Simulation summary

- Ni4Sn3In (Cm): DFT (PBEsol) mean distance from the In site to its 6 nearest neighbours 2.622 Å
- ScInN2 (Cm): r2SCAN meta-GGA mean distance from the In site to its 6 nearest neighbours 2.313 Å
- La2Pd4Pt2In (C2/m): r2SCAN meta-GGA mean distance from the In site to its 6 nearest neighbours 2.666 Å
- ScInSe3 (P21/m): DFT (PBEsol) mean distance from the In site to its 6 nearest neighbours 2.806 Å